Calculated properties

compound & case & method & remark & energy of molecular adsorption, with negative values meaning bound [eV] \\
\hline
amorphous HfO2 with 6.7 OH per 100 Å² of surface & (cyclopentadienyl)tris(dimethylamido)zirconium adsorbed on a full inhibitor layer of butanethiol (bound by BuSH + OH* → C4H9S* + H2O; 3.3 per nm²), less one molecule per cell,, cell footprint 1.19 nm² & rev-vdW-DF2//r²SCAN+rVV10 & not checked against measurements; one patch of a glass that a learned potential made & -0.91 \\
clean W(110) & bis(cyclopentadienyl)dimethylhafnium adsorbed on a full inhibitor layer of butanethiol (bound by BuSH → C4H9S* + ½ H2; 6.1 per nm²), less one molecule per cell,, cell footprint 1.48 nm² & r²SCAN+rVV10 & not checked against measurements; the reference layer relaxed to a lower form & -0.58 \\
amorphous SiO2 with 4.1 OH per nm² & MoCl5 adsorbed on a full inhibitor layer of phenol (bound by phenol + OH* → C6H5O* + H2O; 4.1 per nm²), 1.45 nm² cell & r²SCAN+rVV10 & not checked against measurements; one patch of a glass that a learned potential made; the slab has a lower form & -0.69 \\
bare Ru(0001) & dicobalt hexacarbonyl tert-butylacetylene adsorbed on a full inhibitor layer of (dimethylamino)trimethylsilane (bound by SiMe3(NMe2) → SiC5H14N* + ½ H2; 1.9 per nm²), 1.57 nm² cell & r²SCAN+rVV10 & not checked against measurements; it binds more strongly between the inhibitors & -0.67 \\
clean Cu(111) & TiI4 adsorbed on a full inhibitor layer of aniline (bound by aniline → C6H6N* + ½ H2; 5.4 per nm²), cell footprint 1.48 nm² & r²SCAN+rVV10 & not checked against measurements & -0.47 \\
bare TiN(100) surface & dicobalt hexacarbonyl tert-butylacetylene adsorbed, cell footprint 1.16 nm² & rev-vdW-DF2//r²SCAN+rVV10 & not checked against measurements; the adsorbed molecule has a nearly broken bond & -2.14 \\